Computed values

Within ωB97X-D3(BJ), gaseous MoO2(cyclo[NSiH2NHSiH2])(acac) (acac: acetylacetonate) is found to have a dipole moment of 6.12 D.
gaseous Co((CH3)3CNH)(tmeda)Cl (tmeda: tetramethylethylenediamine) was studied in ωB97X-D3(BJ), where its dipole moment equals 6.97 D.
Within ωB97M-V without VV10//ωB97X-D3(BJ), gaseous SnMe3(NiPr2) (name: (diisopropylamido)trimethyltin) is found to have a dipole moment of 0.41 D.
gaseous Pt(CH3)3(PH2) was studied in ωB97X-D3(BJ) (remark: a species has a lower, rearranged form), where its dipole moment equals 1.17 D.
Within ωB97X-D3(BJ), gaseous Ti(PH2)Cl3 is found to have a dipole moment of 0.86 D.
gaseous Ta(HCOO)(CH3)3Cl was studied in ωB97X-D3(BJ), where its dipole moment equals 2.67 D.
Within ωB97X-D3(BJ), gaseous WH((CH3)3CNH)((CH3)3CN)(N(CH3)2)2 is found to have a dipole moment of 1.18 D.
gaseous CeC16H36O4, the monomer of Ce2(OtBu)8 (corresponding to the crystal of space group P21/c with a primitive cell of 2 formula units) was studied in rev-vdW-DF2, where its dipole moment equals 0.36 D.